First-principles data

α-GaN, Li atom occupying a Ga lattice site paired with a Mg atom occupying a Ga lattice site, spin magnetic moments of 1 and 2 μB in charge states 0 and -1, respectively, metastable in charge state -1
functional: HISS
configuration coordinate displacement ΔQ for the 0/-1 transition: 3.32 amu^½ Å
maximum displacement of any atom between the q = 0 and q = -1 geometries: 0.33 angstrom

bare α-quartz SiO2(0001) with a siloxane-bridged termination, band of the rock of CH3 bonded to N (the 3rd highest in wavenumber of 4 such; one mode per cell) at the reacting site after the step SiMe3(NMe2) → SiMe3* + NMe2*, 1.4 nm² supercell
functional: r2SCAN+rVV10
remark: such values missed their lab check in r2SCAN+rVV10; the product may have lower forms
harmonic vibrational frequency: 1118 cm^-1
harmonic vibrational frequency upon H-to-D isotopic substitution: 855 cm^-1

amorphous HfO2 on an amorphous Al2O3 substrate, O atom (bonded to 3 Al at 1.74 to 1.88 Å; 2.5 Å from the defect's centre; 2.0 Å into the amorphous Al2O3 from the interface) at an O vacancy (charge +2; 0.1 Å into the amorphous Al2O3 from the interface) in a stack
functional: PBEsol ΔSCF on HSE06 geometries
remark: atoms' shifts narrowly missed their lab check; one small model of the interface; includes a wider rearrangement of the stack; atoms move off their sites; a lower structure may be missing
ΔEB(O 1s) referenced to the average line position inside the a-Al2O3 layer without the defect: 0.59 eV
O 1s core-level shift in the initial-state approximation, relative to the average for atoms inside the amorphous Al2O3 in the absence of the defect: 0.41 eV
core-hole relaxation contribution to the O 1s chemical shift vs. the defect-free a-Al2O3 interior average: 0.18 eV

second transition state in the aqueous cleavage of the Si-N bond of Si(NH2)2(OH)-NH2 (a cluster model of silicon nitride) by HO2⁻ (keeping its O-O bond), 3 further explicit waters, etchant at 1 mol/L, associative path; at this point: H transfer
functional: ωB97M-V/SMD//B3LYP-D4
Wiberg bond order (WBO) of the silicon–nitrogen bond to the leaving group: 0.53
IAO partial charge of the central Si: 1.74 e
IAO atomic charge on the departing N atom: -0.91 e

c-In2O3, Mn atom occupying an In lattice site, In site, CN = 6 (O), d_avg = 2.18 Å, M = 3 μB (q = +1), 4 μB (q = 0), metastable at q = 0
functional: DD-r2SCAN
remark: such values missed their lab check
structural relaxation energy of the q = +1 state from the atomic positions of the q = 0 state: 1.25 eV
S (q = +1, from the q = 0 geometry): 28
1D effective phonon energy ħΩ, charge +1, +1/0 CCD: 42 meV
structural relaxation energy of the q = 0 state from the atomic positions of the q = +1 state: 1.39 eV
S (q = 0, from the q = +1 geometry): 37
1D effective phonon energy ħΩ, charge 0, +1/0 CCD: 35 meV

vapor-phase ligand metathesis of Ni(CH2CHCH2)2 with GeH4 giving NiH(CH2CHCH2) and GeH3CH2CHCH2
functional: PW6B95-D3(BJ)//ωB97X-D3(BJ)
remark: not checked against measurements; the saddle lies below the separated products
Δ‡H at 298 K (singlet PES, referenced to separated reactants): 82.9 kJ mol⁻¹

Ru2Al3 (I4/mmm), C migration by the interstitial mechanism, in the fastest direction, along [001], under 1 bar each of CH4 and H2, as if the solution stayed dilute and no compound formed
functional: RPBE + harmonic transition-state theory on rescaled r2SCAN geometries and vibrations
remark: not checked against measurements
log10 P (permeability in atoms/m/s, T = 100 °C): -31.2
log10 P (permeability in atoms/m/s, T = 400 °C): -4.8
log10 P (permeability in atoms/m/s, T = 800 °C): 7.7

bare Mo(110), band of the skeletal bend at CH bonded to two C and three Mo (the 3rd highest in wavenumber of 5 such; one mode per cell) at the reacting site after the step Pt(MeCp)Me3 → Pt(MeCp)Me2* + Me*, 1.1 nm² cell
functional: r2SCAN+rVV10
remark: such values missed their lab check in r2SCAN+rVV10; other bonds also changed, which the equation doesn't show; the product may have lower forms
harmonic vibrational frequency: 441 cm^-1
harmonic vibrational frequency upon H-to-D isotopic substitution: 408 cm^-1

second transition state in the aqueous cleavage of the Si-H bond of SiF3-H by NH2O⁻, 3 further explicit waters, etchant at 1 mol/L, associative path; at this point: Si-O forms
functional: ωB97M-V/SMD//B3LYP-D4
Wiberg bond order (WBO) of the silicon–hydrogen bond to the leaving group: 0.78
IAO partial charge of the central Si: 1.75 e
IAO atomic charge on the departing H atom: -0.29 e
bond order (Wiberg) of the nascent Si–O bond: 0.06

Au (Fm-3m), B in an interstitial position paired with the vacancy
functional: LAK + defect scattering theory
remark: another form has nearly the same energy
Δρ0/c in the dilute limit: 6.58 μΩ cm per at.%

Ti (P6_3/mmc), migration of the Cl interstitial, (001) in-plane, fastest direction overall, Cl2 gas at 1 bar, extrapolated from infinite dilution assuming no compound forms
functional: r2SCAN+rVV10 + harmonic transition-state theory on rescaled r2SCAN geometries and vibrations
remark: not checked against measurements; beyond the dilute limit, so only a formal value
log10 P (permeability in atoms/m/s, T = 100 °C): 11.4
log10 P (permeability in atoms/m/s, T = 400 °C): 14.1
log10 P (permeability in atoms/m/s, T = 800 °C): 15.4

polar Pca2₁ Hf0.5Zr0.5O2 containing Sr on 6.25% of cation sites together with compensating O-site vacancies on 3.12% of O sites, coherent with the (111) plane of the polar phase at -2% biaxial strain, in its own most stable orientation, one SQS supercell (Hf15Zr15Sr2O62)
functional: HSE06 on r2SCAN+rVV10 geometries
remark: not checked against measurements
energy above the polar Pca2_1 film: 0.0 meV per formula unit

isolated Ru adatom on Pt(111) under 1.5% biaxial tensile strain
functional: DFT (PBEsol)
dTS(ad–Pt), shortest, lowest-barrier hop: 2.38 angstrom
height above the topmost atom of the clean surface at the saddle point of the lowest-barrier hop: 1.68 angstrom
q_Bader at the saddle point of the easiest hop: 0.43 e
magnitude of the adatom's Hirshfeld magnetic moment (spin only) at the easiest hop's transition state: 2.24 μ_B

Si2N2O (Cmc2_1), C atom occupying a N lattice site paired with a P atom occupying a Si lattice site, charge -1, spin 1/2, about C1 symmetry, nucleus: Si with 1 O at 1.63 Å and 3 N at 1.71 to 1.74 Å, 3.0 Å from the atom with the most spin
functional: HSE06 hybrid DFT
remark: this charge is never the stable one; the isotropic part lacks core polarization
A_iso(²⁹Si): -26.3 MHz
anisotropic ²⁹Si hyperfine constant b (A∥ = a + 2b): -1.90 MHz

rupture of the Si–O linkage of Si(OSiH3)(OH)F-OSiH3 (a molecular model of SiO2) in water on attack by HO2⁻ (whose O–O linkage stays intact), 3 additional explicit water molecules, 1 M etchant, associative mechanism
functional: B3LYP-D4/C-PCM
remark: this method missed its lab check
ΔG at 25 °C from the lower to the upper of the two points defining the ωB97M-V barrier: 74.5 kJ mol⁻¹

cubic Y2O3, Ca atom occupying an Y lattice site paired with a Ge atom occupying an Y lattice site, charge +2, spin 1, on the Y site with 6 O at a mean 2.28 Å and the Y site with 6 O at a mean 2.28 Å, about C1 symmetry, nucleus: O with 2 Y at 2.24 to 2.29 Å and 1 Ca at 2.38 Å, with the most spin
functional: DD-PBE0 on HSE06 geometries
a_iso(¹⁷O): -20.9 MHz
uniaxial hyperfine constant b of the oxygen-17 nucleus (A∥ = a + 2b): -63.6 MHz
¹⁷O quadrupole coupling constant: -15.8 MHz
atomic spin population (Voronoi partitioning): 0.876 electrons

hexagonal La2O3 (P-3m1), Sn on La's site, charge -2, spin 1/2, about C1 symmetry, nucleus: O with 5 La at 2.39 to 2.88 Å, 3.38 Å from the atom with the most spin
functional: r2SCAN on HSE06 geometries
remark: this charge is never the stable one; in a test radical the isotropic part was over 25% off the all-electron value
a_iso(¹⁷O): -9.40 MHz
uniaxial hyperfine constant b of the oxygen-17 nucleus (A∥ = a + 2b): -2.53 MHz

a-InGaZnO (In:Ga:Zn = 10:1:1), In atom (with a share of the trapped electrons; neighbours O at 2.15, 2.20, 2.28 and 2.33 Å; nearest metal Ga at 2.78 Å; 1.67 Å from the defect) at an O vacancy (charge 0; the missing O was bonded to 2 In and 1 Ga; nearest metals In at 1.7 Å, Ga at 1.8 Å, In at 2.6 Å, Zn at 3.7 Å and Ga at 3.8 Å)
functional: r2SCAN meta-GGA
remark: such values missed their lab check, which had only other elements; a learned potential made the glass
quadrupole coupling constant C_Q of ¹¹⁵In: -247 MHz
asymmetry parameter of the nuclear quadrupole interaction: 0.42

4H-SiC (P63mc), Ta on Si's site, 4H polytype, charge -1, spin 1, on the quasi-cubic site of Si, about C3v symmetry
functional: DD-PBE0 on HSE06 geometries
net spin magnetization summed over all C sites: 0.47 electrons
net spin magnetization summed over all Si sites: 0.54 electrons
net spin magnetization summed over all Ta sites: 0.99 electrons

gaseous CH3C≡CH, name: propyne
functional: binary-encounter-Bethe (BEB) theory on G0W0 levels//ωB97X-D3(BJ)
remark: not checked against measurements
⟨σ_ion v⟩ for Maxwellian electrons at kT_e = 2 eV: 1.7e-16 m³/s
⟨σ_ion v⟩ for Maxwellian electrons at kT_e = 3 eV: 1.5e-15 m³/s
⟨σ_ion v⟩ for Maxwellian electrons at kT_e = 5 eV: 9.6e-15 m³/s
⟨σ_ion v⟩ for Maxwellian electrons at kT_e = 10 eV: 5.1e-14 m³/s

aqueous cleavage of the Si-N bond of SiCl(OH)2-NHSiH3 (a cluster model of nitride with leftover Cl) by F⁻ with NH4⁺, associative reaction path, 1 M etchant as a preformed complex, 3 added explicit waters
functional: ωB97M-V/SMD//B3LYP-D4
remark: this method missed its lab check; the change with temperature is unreliable; ωB97M-V's Si-N barriers are far below those from measured etch rates
ΔG‡(80 °C, largest rise from reactants or any earlier minimum): 68.5 kJ mol⁻¹
log10(k_Eyring/s⁻¹) per bond at 80 °C with 1 mol/L pre-associated etchant: 2.7

NH3(ads) → NH2(ads) + H(ads) on Ru(10-15) with 1.2 nm⁻² of preadsorbed 2,3-dimethylbutadiene, 1.69 nm² cell, dmbd: 2,3-dimethylbutadiene
functional: harmonic transition-state theory on r2SCAN+rVV10//rev-vdW-DF2
remark: the same calculation in rev-vdW-DF2 missed its lab check on clean surfaces' barriers
base-10 logarithm of the forward reaction rate constant in s⁻¹ at 200 °C: 5.7
base-10 logarithm of the forward reaction rate constant in s⁻¹ at 300 °C: 6.8
base-10 logarithm of the forward reaction rate constant in s⁻¹ at 400 °C: 7.6
log10 of the backward rate constant in site⁻¹ s⁻¹ at 300 °C and unit coverages: -0.5

H2O2 adsorbed on Cl-terminated Si(111), with one Cl on each top Si atom, coverage 0.87 per nm², reacted: split into OH2 (unbound) and O (on Si), 1 O-O and 1 O-H bonds opened and 1 O-H bond formed
functional: ωB97M-V//r2SCAN+rVV10
remark: not checked against measurements; other products may be lower
reactive chemisorption energy, gas-phase reference (negative = exothermic): -4.52 eV

Si–O bond breaking by H2O in the presence of assisting H3PO4 in aqueous solution for Si(CH2OH)(OH)2–OSiH3, a cluster model of a low-k film or silane monolayer, 3 additional explicit water molecules, 1 M etchant, associative mechanism
functional: LC-ωPBE-D3(BJ)/SMD//B3LYP-D4
remark: this method missed its lab check
G(reactant complex) − G(separated reactants) at 25 °C: 6.3 kJ mol⁻¹
relative Gibbs energy of the intermediate adduct (25 °C, separated reactants taken as zero): 65.9 kJ mol⁻¹
relative Gibbs energy of TS2 (Si-O cleavage and H transfer, 25 °C, separated reactants = 0): 70.0 kJ mol⁻¹
Gibbs free energy change from the separated reactants to the product complex at 25 °C: 22.3 kJ mol⁻¹

interstitial H near the interface of SiO2 on relaxed Si0.75Ge0.25(001), 0.2 Å deep in Si0.75Ge0.25 from interface 1, bonded to 2 Si in the +1 charge state and to 1 Si in the -1 state
functional: r2SCAN meta-GGA
remark: one site in one model; shallow levels aren't counted; its depth differs with its charge
most stable defect charge state with the Fermi energy at the valence-band maximum of Si0.75Ge0.25: 1 e
q(EF = E_CBM), Si0.75Ge0.25: -1 e

SnSSe/ZrS2 heterobilayer (top/bottom) in AbC/AcB stacking, upper layer S-Sn-Se bottom to top, site order bottom to top, uppercase = anion, coherently strained layers
functional: DFT-LDA
remark: not checked against measurements
d_int (distance between the layers' facing atomic planes): 2.774 angstrom
electrostatic potential difference (vacuum above minus vacuum below): 336.7 mV
ω_shear (rigid layers): 19.8 cm^-1
interlayer breathing mode frequency in the rigid-layer approximation: 38.7 cm^-1

pristine C54 TiSi2(001), N atom (bonded to H, and to 2 Si and 2 Ti of the surface) of intact adsorbed NH, coverage = 0.64/nm2
functional: RPBE ΔSCF on r2SCAN+rVV10 geometries
remark: its lab check passed, but had no case like this; the thin slab distorts; the surface is metastable, as it has a lower form
N 1s binding energy (referenced to the Fermi level, calibrated to one measured line): 398.62 eV

amorphous InZnO_x (In/Zn = 1/3), Zn atom (bonded to 4 O at 1.91 to 1.99 Å), non-defective cell, melt-quench realization 6
functional: HSE06 on r2SCAN geometries
remark: such values missed their lab check; a learned potential made the glass
⁶⁷Zn NQCC (C_Q): 22.7 MHz

TiN(111) where the next N layer is entirely NH, reaction N-TiBr3* + NH3 → N-TiBr2(NH2)* + HBr (co-reactant's ligand exchange; following N-H* + TiBr4 → N-TiBr3* + HBr; the grafted Ti is bonded to one N and two NH of the surface), surface cell area 0.93 nm²
functional: rev-vdW-DF2//r2SCAN+rVV10
remark: not checked against measurements
E_ads before reaction (negative = bound): -0.67 eV
E(separated products) − E(separated reactants): 1.16 eV
energy change from the separated reactants to the separated products, at the energetically preferred site found: 0.94 eV
energy change from separated reactants to products still adsorbed on the surface: 0.93 eV
E_des (product): 0.23 eV

breaking of the Ge-O bond in a cluster model of GeO, Ge(OH)-OGeOH, on reaction with HCl in the aqueous phase, 3 extra explicit H2O, [preassociated etchant] = 1 M, associative alternative to the lowest-energy path found
functional: PBE0-D3(BJ)/SMD//B3LYP-D4
remark: this method missed its lab check; rough, as a constrained structure stands in for a saddle
ΔG‡(25 °C, largest rise from reactants or any earlier minimum): 28.3 kJ mol⁻¹

HfO2:Ba,Nb (3.12 and 6.25 cat%, respectively) in the monoclinic P21/c phase, stress-free, Hf29Nb2BaO64 SQS supercell, one configuration
functional: HSE06 on r2SCAN+rVV10 geometries
remark: not checked against measurements
highest occupied level relative to that of the polar Pca2_1 phase, aligned at the anions: 0.05 eV
CBM relative to the polar Pca21 phase's CBM, anion-aligned: 0.04 eV

HF2⁻ attack on a MoO2(OH)-OMoO2OH cluster representing MoO3 with Mo–O bond rupture in aqueous medium, 3 added explicit waters, c(etchant) = 1 mol/L, via initial addition of the new group to the metal
functional: ωB97M-V/SMD//B3LYP-D4
remark: this method missed its lab check; the change with temperature is unreliable; a lower path may exist; the metal has fewer neighbors than in many solids, so may react far more easily than its film; the metal may hold too few waters; ωB97M-V's barriers on metals are below measured ones; forms with a further bridge, which can be much lower, were left out
ΔG‡(80 °C, largest rise from reactants or any earlier minimum): 27.8 kJ mol⁻¹
log10 of the per-bond transition state theory rate in s⁻¹ at 80 °C in 1 M etchant: 8.8